According to rev-vdW-DF2, ZrPt2S2Se4 in Cm, #8 (remark: doubtful) has a hole mass (harmonic mean over directions) of 0.626 m_e.
At the rSCAN level, RbTlSc2Se4 in P-6m2, #187 shows a calculated band gap of 1.43 eV.
At the DFT (PBEsol) level, ZnIn4P4Se in R3m (+0.8% biaxial strain in the (0001) plane) shows a mean electron effective mass of 0.05 electron masses.
According to HSE06 hybrid DFT, Ta2P in Pnma, #62 has a density of states within about 0.4 eV of the Fermi level of 0.420 states/eV per atom.
According to MS1, CaSnCl4 in C2/m, #12 ((100) in-plane biaxial strain of +3.6%, no out-of-plane cell relaxation) has a calculated smallest direct gap of 3.378 eV.
At the r2SCAN meta-GGA level, Zr4NiGa in P4/mcc, #124 (pressurized to 6 GPa) shows a lattice constant a of 6.532 Å, a lattice constant c of 5.209 Å, a density of 7.372 g/cm³ and a mean distance to the nearest neighbour of 2.687 Å.
At the HSEsol level, Cu4PtNi in Pm, #6 shows a density of states within about 0.4 eV of the Fermi level of 0.311 states/eV per atom.
At the HSE06 hybrid DFT level, SnPb5SeTe5 in Pm, #6 shows a calculated band gap of 0.72 eV.